Calculated properties

* La4Al3FeO12 (space group Im-3m): DFT (r2SCAN) (remark: doubtful) density of electronic states g(E) within roughly 0.4 eV on either side of the Fermi level 0.192 states/eV per atom, electron spin polarization in an energy window around EF -100 %
* Hf4Sn2SiGeO16 (space group Pmmm): PET-OMat-S (machine-learned potential) atomic volume 11.7 Å3/atom